At the DFT-LDA level, the (10-11) surface of GeSb2Se4 (R-3m) (3.5 Å film) shows a surface energy γ of 0.47 J/m2.